crystal & symmetry & system & functional & remark & defect formation energy [eV] \\
\hline
Sc3Hf5N8 & R-3m & neutral Sc vacancy, 32-atom cell, from the pure elements & hybrid DFT (HSE06) & doubtful: it includes the strain energy of another functional's geometry & 3.31 \\
Y3O & P6322 & neutral Y interstitial, 24-atom cell, Y-rich & DFT (PBEsol) & - & 2.56 \\
Sc3Pt7Si4 & P-1 & neutral Pt vacancy (next to 5 Pt, 4 Sc and 3 Si), 28-atom cell, from the pure elements & r2SCAN-L & doubtful: it includes the strain energy of another functional's geometry & 1.76 \\
tetragonal Pt-Pd-Bi compound Pt$_4$Pd$_4$Bi & I4/mmm & neutral H interstitial, relative to the pure elements, supercell of 27 atoms & DFT (PBEsol) & - & 0.03 \\
tetragonal Sr-Ir-Zn-Sn compound Sr$_2$Ir$_4$ZnSn$_3$ & P$\bar{4}$m2 & neutral Sn vacancy (4-fold site), relative to the pure elements, supercell of 30 atoms & DFT (r2SCAN) & - & 2.83 \\
rhombohedral Sn$_4$Bi$_2$P (tin bismuth phosphide) & R$\bar{3}$m & neutral Sn self-interstitial, relative to the pure elements, supercell of 28 atoms & OFR2 & doubtful: it includes the strain energy of another functional's geometry & 0.78 \\
In2Ga5AlP8 & P3m1 & neutral Li interstitial, 48-atom cell, from the pure elements & optB88-vdW & doubtful: it includes the strain energy of another functional's geometry & 0.58 \\
monoclinic HfSnPt$_2$Se$_8$ (hafnium tin platinum selenide) & C2/m & neutral Se vacancy (site 1 of 4), relative to the pure elements, supercell of 24 atoms & optB88-vdW & - & 2.10 \\
rhombohedral TlCrC$_2$O$_6$ & R$\bar{3}$ & neutral Cr self-interstitial, relative to the pure elements, supercell of 30 atoms & r2SCAN+rVV10 & - & 2.65 \\
La3Si2N3O4 & I-4m2 & neutral Cu interstitial, 60-atom cell, from the pure elements & SG4 & - & 5.22 \\
hexagonal Sc-Hf-Pt-In compound ScHfPt$_4$In$_2$ & P$\bar{6}$m2 & neutral In-on-Pt antisite defect (next to 1 Hf, 3 In, 4 Pt and 3 Sc), relative to the pure elements, supercell of 32 atoms & DFT (PBEsol) & - & 1.00 \\
monoclinic Sc$_4$SiAsS$_2$ & P2/m & neutral As vacancy, relative to the pure elements, supercell of 32 atoms & DFT (r2SCAN) & - & 3.63 \\